orthorhombic TiAl2 [No. 59] was studied in r2SCAN, where its average DOS within approximately ±0.4 eV of the Fermi level equals 0.655 states/eV per atom. Nb6PtAl [Pm-3] was studied in OFR2, where its average DOS within approximately ±0.4 eV of the Fermi level equals 1.175 states/eV per atom.